gas-phase dissociative electron attachment e⁻ + C2F5CH=CH2 → CH2CHCF2CF2⁻ (as loosely held pieces) + F, parent molecule: 3,3,4,4,4-pentafluoro-1-butene by ωB97M-V//ωB97X-D3(BJ) (remark: not checked against measurements) => thermochemical reaction threshold ΔE(0 K) 3.58 eV
wurtzite zinc monoxide, P on the O site (P_O), charge -1, no free-carrier scattering, 1e20 defects/cm³ by HSE06 (partly with r2SCAN force constants) + T-matrix and Boltzmann transport (remark: the same calculation in r2SCAN missed its lab check on dopants that give free carriers; the change in the bonds probably reaches beyond the atoms calculated; the longest shear waves are probably too slow) => mean phonon-defect scattering rate at 0.5 THz (mass perturbation only) 0.00056 ns⁻¹, mean phonon-defect scattering rate at 1 THz (mass perturbation only) 0.0081 ns⁻¹
second transition state in the aqueous cleavage of the Si-Ge bond of Si(GeH3)(OH)2-GeH3 (a cluster model of SiGe) by HF with acetic acid, 3 further explicit waters, etchant at 1 mol/L, its parts already together, associative path; at this point: Si-Ge breaks by ωB97M-V/SMD//B3LYP-D4 => bond order (Wiberg) of the Si–Ge linkage to the departing fragment 0.27, intrinsic atomic orbital (IAO) charge on the Si center 1.51 e, leaving-germanium IAO charge -0.34 e
amorphous Ga-Zn oxide (Ga:Zn = 5:1), Ga atom (with a share of the trapped electrons; neighbours O at 1.90, 1.92 and 1.99 Å; nearest metal Ga at 2.48 Å; 3.2 Å from the defect) at interstitial H (charge -1; as a hydroxyl; nearest metals Ga at 2.6 Å, Zn at 2.7 Å, Ga at 3.1 Å, Ga at 3.2 Å and Ga at 3.3 Å) by LAK on r2SCAN geometries (remark: such values missed their lab check; a learned potential made the glass; metals trap two of the electrons, and in HSE06 such forms are almost never as stable as charge +1; includes a lasting rearrangement of the glass) => nuclear quadrupole coupling constant C_Q of ⁷¹Ga -33.6 MHz, asymmetry ηQ of the quadrupole coupling tensor 0.48
bilayer of WSSe (S-W-Se from the bottom) in AbA AcA stacking, sites lettered from the bottom, anions in capitals by optB86b-vdW (remark: not checked against measurements) => out-of-plane potential difference (top minus bottom, in vacuum) 1408.2 mV
bare W(110) vs. amorphous Si3N4 (4.3 nm⁻² NH2, 4.3 nm⁻² NH), initial uptake of MoF6 with no inhibitor, precursor at 10 Pa by transition-state theory on r2SCAN+rVV10 (no better than guessing on published processes) (remark: this method missed its lab check on sticking probabilities; first steps on ideal surfaces, not a film's selectivity; one patch of a glass that a learned potential made; the slab has a lower form; this approach missed its lab check on selectivity; uptake on W(110) may be too high) => base-10 logarithm of the uptake rate on W(110) relative to Si3N4 at 250 °C 0.2, base-10 logarithm of the uptake rate on W(110) relative to Si3N4 at 400 °C 1.0, base-10 logarithm of the uptake rate on W(110) relative to Si3N4 at 550 °C 1.7
an isolated pair of neutral Co and Ni atoms, lowest electronic state found, relative to the separate atoms by scalar-relativistic PBE0 (remark: not checked against measurements) => interaction energy at a separation of 0.6 Å 604.4 eV, interaction energy at a separation of 0.7 Å 336.1 eV, interaction energy at a separation of 0.8 Å 197.1 eV, interaction energy at a separation of 0.9 Å 118.6 eV, interaction energy at a separation of 1 Å 70.54 eV, interaction energy at a separation of 1.1 Å 41.40 eV
Na and Ga co-doped wurtzite ZnO (25% and 25% of cation sites, respectively), stress-free, one quasi-random Zn24Na12Ga12O48 cell, single domain by DFT-HSE06 (remark: not checked against measurements) => elastic stiffness constant C11 150 GPa, elastic stiffness constant C12 79 GPa, elastic stiffness constant C13 73 GPa, elastic stiffness constant C33 151 GPa, elastic stiffness constant C44 37 GPa
MoOBr4* on Mo(321) by detailed balance with unit sticking on rev-vdW-DF2 (remark: this method missed its lab check on binding energies; some starts fell apart, so it may be short-lived) => log₁₀ of the desorption rate coefficient in s⁻¹ at 200 °C -52.1, log₁₀ of the desorption rate coefficient in s⁻¹ at 300 °C -40.0, log₁₀ of the desorption rate coefficient in s⁻¹ at 400 °C -31.5
osmium (Os) (P63/mmc), Nb replacing Os at the I2 fault, (0001) plane, by RPBE on r2SCAN geometries (remark: not checked against measurements) => E_seg at the site nearest the fault plane, negative for binding -0.254 eV
Si–O bond cleavage in the low-k organosilicate cluster model Si(OSiH3)2(CH3)–OSiH3 by F⁻ with NH4⁺ in aqueous solution, 3 further explicit waters, etchant at 1 mol/L, its parts already together, associative path by LC-ωPBE-D3(BJ)/SMD//B3LYP-D4 (remark: this method missed its lab check) => activation free energy at 25 °C (largest rise from the reactants or any earlier minimum) 81.8 kJ/mol, log10(k_Eyring/s⁻¹) per bond at 25 °C with 1 mol/L pre-associated etchant -1.5
the gas-phase dissociative ionization e⁻ + CH2(SiMe3)2 → (CH3)3SiCHSi(CH3)3 + H⁺ + 2 e⁻, parent molecule: bis(trimethylsilyl)methane by ωB97M-V//ωB97X-D3(BJ) (remark: not checked against measurements) => thermochemical reaction threshold ΔE(0 K) 17.65 eV
La- and Ta-codoped o-HfO2 (Pca2₁), La at 6.25% and Ta at 6.25% of the cation sublattice, (001) film at +2% biaxial strain, one quasi-random Hf28La2Ta2O64 cell, single domain, axis 1 the long one and 3 along the polarization as counted from fluorite by DFT (LDA) (remark: not checked against measurements) => clamped-film piezoelectric coefficient d33,f along the film normal -6.53 pm/V
wurtzite-type CoO(0001) surface with a bridging OH coverage of 5.7 nm⁻² (model of the native oxide of Co), reaction [C2H3O2]* + MoO2Cl2 → Cl* + [C2H3O2]MoO2Cl* at a full inhibitor layer of acetic acid (bound by AcOH + OH* → C2H3O2* + H2O; 5.7 per nm²), 1.40 nm² cell by r2SCAN+rVV10 (remark: not checked against measurements; in the adsorbed product the ligand only bridges to the surface) => ΔE, separated reactants → adsorbed products -0.98 eV
hexafluorobutadiene adsorbed on a free monolayer of MoS2, coverage 0.72 per nm², intact by r2SCAN+rVV10 => total Bader charge summed over the adsorbate atoms, net of nuclear charge -0.03 e, E_vac(after adsorption) − E_vac(before adsorption) -0.07 eV
the reaction Si2H6* → 2 SiH3* on Si-terminated C49-TiSi2(021) (axes a < c < b) by harmonic transition-state theory on r2SCAN+rVV10//rev-vdW-DF2 (remark: the same calculation in rev-vdW-DF2 missed its lab check on barriers; the path may rise further; only an estimate, as no saddle converged; further bonds break past the saddle) => 200 °C forward rate constant, log10(k/s⁻¹) 10.4, 300 °C forward rate constant, log10(k/s⁻¹) 10.7, 400 °C forward rate constant, log10(k/s⁻¹) 10.9, log₁₀(k_−1/s⁻¹), reverse step, per site with θ = 1 for each reacting adsorbate, T = 300 °C -4.1, log10 of the probability of reaction per surface impingement from the gas at 300 °C -2.5